Calculations on the first intermediate in the aqueous cleavage of the Ge-N bond of GeF3-NH2 (a cluster model of the oxidised surface of a nitride of Ge) by HF (3 further explicit waters, etchant at 1 mol/L, associative path; at this point: adduct) with B3LYP-D4/C-PCM yield a Ge–N distance to the leaving group of 1.847 angstrom.